r2SCAN gives ZrCu2Sn (space group P63/mmc) a basal-plane ρ_e-ph at 300 K of 26.45 micro-ohm cm, a phonon-limited resistivity along the c axis at 300 K of 25.58 micro-ohm cm, an electron-phonon interaction constant lambda of 0.148 and an electron mean free path (EMFP) at 300 K of 19.88 nm.
r2SCAN+D3(BJ) gives Te4As3PSe2 (space group Cm) an average nearest-neighbor distance around As (CN = 6) of 2.800 Å and an average nearest-neighbor distance around P (CN = 6) of 2.761 Å.
PBEsol gives K3In2I5 (space group I4/mmm) an average volume per atom of 41.4 Å3/atom.
HISS predicts that CaTiPt2In (space group I-4m2) has an average volume per atom of 20.7 Å3/atom.
PBEsol predicts that BaSr2ZnSi2O8 (space group P-3m1) has an average volume per atom of 13.0 Å3/atom.
MACE-MPA-0 (machine-learned potential) predicts that Cu6SiO8 (space group F-43m) has an average volume per atom of 15.2 Å3/atom.
WC gives Mg2CdSnTe4 (space group P2/m) (remark: doubtful: it includes the strain energy of another functional's geometry) a formation energy of -0.53 eV atom⁻¹.
CAM-B3LYP gives AlBAs2 (space group R3m) (-2% [1-100] uniaxial strain) an average volume per atom of 17.8 Å3/atom.